DFT results

Within PBEsol, Sb2S3 (R-3c, No. 167) is found to have a density of 4.344 g/cm³, a mean distance to the nearest neighbour of 2.628 Å, a lattice constant a of 7.127 Å, a lattice constant c of 17.71 Å and a mean distance from the Sb site to its 6 nearest neighbours of 2.749 Å. As measured, Sb2S3 (stibnite, Pnma) has a density of 4.56 g/cm³. NaPb2GaO4 (I-42m, No. 121) was studied in MACE-MPA-0 (machine-learned potential) (remark: doubtful: the cell is unstable against strain in DFT), where its elastic constant C11 equals 68.44 GPa, its elastic constant C12 equals 46.01 GPa, its elastic constant C13 equals 48.72 GPa, its elastic constant C33 equals 58.92 GPa and its elastic constant C44 equals -17.97 GPa. Within WC, K2NiF4-type Ca2GeO4 (I4/mmm, No. 139) (biaxial ε∥ = -0.75%, (100) plane) is found to have a mean electron mass of 0.43 electron masses. TiIn7 (Fm-3m, No. 225) was studied in PBEsol+DMFT, where its largest lasting moment of a d shell in the paramagnet equals 0.565 μB, its largest instantaneous moment of a d shell equals 1.788 μB and its mass enhancement of the quasiparticles equals 1.241.